Br<sub>2</sub>ILi (P6<sub>3</sub>/mmc), -2% [1-100] uniaxial strain
functional: HSE06
calculated minimum direct band gap: 1.672 eV

Cd<sub>2</sub>Te<sub>3</sub>Zn (P3m1), (0001)-plane biaxial strain: +0.5%
functional: HSE06
calculated minimum direct band gap: 1.541 eV
strain energy E<sub>s</sub>: 0.397 meV per atom
average in-plane stress (σ<sub>xx</sub> + σ<sub>yy</sub>)/2 (tensile > 0): 0.381 GPa

H<sub>6</sub>Li<sub>2</sub>MgZn (R3), under an applied pressure of 6 GPa
functional: r2SCANh
calculated minimum direct band gap: 4.310 eV

Ge2N2O (Cmc21)
functional: M11
calculated minimum direct band gap: 10.03 eV

AlIrMgTi (F-43m)
functional: HSE06
calculated minimum direct band gap: 1.823 eV

Al<sub>3</sub>In<sub>2</sub>N<sub>5</sub> (R3m), (0001)-plane biaxial strain: +2%
functional: HSE06
calculated minimum direct band gap: 2.144 eV

Rb2NaGaI4 (P2/m), on the lattice of K2NaGaI4
functional: HSE06
calculated minimum direct band gap: 3.835 eV

3R-MoS2 (R3m), +3% uniaxial strain along [0001], other dimensions held
functional: HSE06+D3(BJ)
calculated minimum direct band gap: 2.181 eV

InO (I4/mmm), (001)-plane biaxial strain: +2%
functional: TASK
calculated minimum direct band gap: 1.510 eV

AgAl<sub>3</sub>As<sub>2</sub>Te<sub>2</sub> (P-4m2)
functional: PBEsol
calculated minimum direct band gap: 0.877 eV

CdZn2Se3 (P3m1), at 1.5 GPa
functional: r2SCANh
calculated minimum direct band gap: 1.976 eV

GaN<sub>3</sub>Sc<sub>2</sub> (I4/mmm), +2% (001) biaxial strain, out-of-plane dimension fixed
functional: mBJ
calculated minimum direct band gap: 1.566 eV